HSE run on rock-salt InN [Fm-3m, No. 225] finished: bulk elastic modulus = 193 GPa [expt.: bulk modulus = 170 GPa (rocksalt)]
PBE0 run on baddeleyite TiO2 finished: theoretical band gap = 4.68 eV [expt.: TiO2 (anatase, I41/amd): band gap = 3.3 eV (approximate value)]
SCAN run on PtO [Fm-3m, No. 225] (remark: doubtful: it includes the strain energy of another functional's geometry) finished: structural energy difference relative to the P42/m form = 841.5 meV per atom
PET-MAD-S 1.6 (machine-learned potential) run on W8Ta2Ti [C2/m, No. 12] finished: lowest optical phonon frequency at Γ (imaginary shown as negative) = 96.90 cm^-1